compound, case, functional, remark, result
gaseous Mo(NtBu)Cl2, name: (tert-butylimido)dichloromolybdenum, B2GP-PLYP-D3(BJ)//ωB97X-D3(BJ), not checked against measurements; a ground state's spin is unsure; spin-contaminated, vertical detachment energy (VDE) of the anion 1.62 eV
gaseous RuCp(CO), name: carbonyl(cyclopentadienyl)ruthenium, B2GP-PLYP-D3(BJ)//ωB97X-D3(BJ), not checked against measurements; spin-contaminated, vertical detachment energy (VDE) of the anion 1.63 eV
gaseous SiCl4, name: silicon tetrachloride, B2GP-PLYP-D3(BJ)//ωB97X-D3(BJ), not checked against measurements, vertical detachment energy (VDE) of the anion 2.80 eV
gaseous Ta(NtBu)H, name: (tert-butylimido)hydridotantalum, r2SCAN-D4//ωB97X-D3(BJ), not checked against measurements; lacks the spin-orbit correction, vertical detachment energy (VDE) of the anion 1.04 eV
gaseous CH2I2, name: diiodomethane, PBE0-D3(BJ)//ωB97X-D3(BJ), "not checked against measurements; not a one-electron transition, so may not be a spectrum's first strong band", vertical electron detachment energy of the weakly bound anionic fragment complex 3.22 eV
gaseous FeCl, name: iron monochloride, r2SCAN-D4//ωB97X-D3(BJ), not checked against measurements, vertical detachment energy (VDE) of the anion 1.73 eV
gaseous Zr(SH)2, name: bis(sulfanyl)zirconium, PBE0-D3(BJ)//ωB97X-D3(BJ), not checked against measurements, vertical detachment energy (VDE) of the anion 1.39 eV
gaseous PdF2, name: palladium difluoride, ωB97M-V//ωB97X-D3(BJ), not checked against measurements, vertical detachment energy (VDE) of the anion 3.93 eV
gaseous Mo(O)EtCl, name: chloro(ethyl)oxomolybdenum, ωB97M-V//ωB97X-D3(BJ), not checked against measurements, vertical detachment energy of the rearranged anion 2.48 eV
gaseous MoO(OMe)2, name: dimethoxooxomolybdenum, ωB97M-V//ωB97X-D3(BJ), not checked against measurements, vertical detachment energy (VDE) of the anion 1.27 eV
gaseous OsBr, name: osmium monobromide, ωB97M-V//ωB97X-D3(BJ), not checked against measurements, vertical detachment energy (VDE) of the anion 2.37 eV
gaseous Fe(CO)2(NO)2, name: dicarbonyldinitrosyliron, r2SCAN-D4//ωB97X-D3(BJ), "not checked against measurements; not a one-electron transition, so may not be a spectrum's first strong band", vertical detachment energy (VDE) of the anion 2.53 eV
gaseous Te(iPr), name: isopropyltellurium, ωB97M-V//ωB97X-D3(BJ), not checked against measurements, vertical detachment energy (VDE) of the anion 1.74 eV
gaseous HfBr(NMe2)3, name: bromotris(dimethylamido)hafnium, ωB97M-V//ωB97X-D3(BJ), not checked against measurements; the ion is at best metastable, vertical detachment energy (VDE) of the anion 0.97 eV
gaseous SiH2(NMe3), name: dihydrido(trimethylamine)silicon, B2GP-PLYP-D3(BJ)//ωB97X-D3(BJ), not checked against measurements; the ion is at best metastable, vertical electron detachment energy of the weakly bound anionic fragment complex 1.15 eV
gaseous HfCl(NH2)3, name: triamidochlorohafnium, B2GP-PLYP-D3(BJ)//ωB97X-D3(BJ), not checked against measurements; the ion is at best metastable, vertical detachment energy (VDE) of the anion 0.99 eV
gaseous Ti(OH), name: hydroxotitanium, PBE0-D3(BJ)//ωB97X-D3(BJ), not checked against measurements, vertical detachment energy (VDE) of the anion 0.68 eV
gaseous RhCp(PMe3), name: (cyclopentadienyl)(trimethylphosphine)rhodium, ωB97M-V//ωB97X-D3(BJ), not checked against measurements, vertical detachment energy (VDE) of the anion 0.98 eV
gaseous iPr, name: isopropyl radical, PBE0-D3(BJ)//ωB97X-D3(BJ), not checked against measurements; more diffuse functions might bind the anion more; the ion is at best metastable, vertical detachment energy (VDE) of the anion 0.03 eV
gaseous VO2(OH), name: hydroxodioxovanadium, ωB97M-V//ωB97X-D3(BJ), "not checked against measurements; unsure, as CCSD(T) disagrees; the double hybrid and the other functionals disagree", vertical detachment energy (VDE) of the anion 2.91 eV
gaseous RhBr3, name: rhodium tribromide, PBE0-D3(BJ)//ωB97X-D3(BJ), "not checked against measurements; a ground state's spin is unsure; not a one-electron transition, so may not be a spectrum's first strong band", vertical detachment energy (VDE) of the anion 4.40 eV
gaseous IrHF, name: fluorohydridoiridium, PBE0-D3(BJ)//ωB97X-D3(BJ), not checked against measurements, vertical detachment energy (VDE) of the anion 2.67 eV
gaseous Ta(SH)3, name: tris(sulfanyl)tantalum, B2GP-PLYP-D3(BJ)//ωB97X-D3(BJ), not checked against measurements, vertical detachment energy of the rearranged anion 1.94 eV
"gaseous 1,2,4,5-C6H2F4", "name: 1,2,4,5-tetrafluorobenzene", PBE0-D3(BJ)//ωB97X-D3(BJ), not checked against measurements; the ion is at best metastable, vertical detachment energy (VDE) of the anion 0.37 eV
gaseous Rh(thd)(CO), "name: carbonyl(2,2,6,6-tetramethyl-3,5-heptanedionato)rhodium", ωB97M-V//ωB97X-D3(BJ), not checked against measurements; spin-contaminated, vertical detachment energy (VDE) of the anion 2.14 eV
gaseous FeI, name: iron monoiodide, ωB97M-V//ωB97X-D3(BJ), "not checked against measurements; probably a little low, as the bonds to iodine come out too short", vertical detachment energy (VDE) of the anion 1.94 eV
gaseous GaMe3(OH2), name: aquatrimethylgallium, PBE0-D3(BJ)//ωB97X-D3(BJ), not checked against measurements; the ion is at best metastable, vertical electron detachment energy of the weakly bound anionic fragment complex 1.14 eV
gaseous GaMe3(NH3), name: amminetrimethylgallium, PBE0-D3(BJ)//ωB97X-D3(BJ), not checked against measurements; the ion is at best metastable, vertical electron detachment energy of the weakly bound anionic fragment complex 0.83 eV
gaseous RhH2F, name: fluorodihydridorhodium, CCSD(T)//ωB97X-D3(BJ), not checked against measurements, vertical detachment energy (VDE) of the anion 2.91 eV
gaseous Hf(SiMe3)(OMe)3, name: trimethoxo(trimethylsilyl)hafnium, ωB97M-V//ωB97X-D3(BJ), not checked against measurements; the ion is at best metastable, vertical detachment energy (VDE) of the anion 0.65 eV
gaseous ZrF(NMe2), name: (dimethylamido)fluorozirconium, PBE0-D3(BJ)//ωB97X-D3(BJ), not checked against measurements, vertical detachment energy (VDE) of the anion 0.62 eV
gaseous PH(NH2), name: amidohydridophosphorus, B2GP-PLYP-D3(BJ)//ωB97X-D3(BJ), not checked against measurements, vertical detachment energy (VDE) of the anion 0.88 eV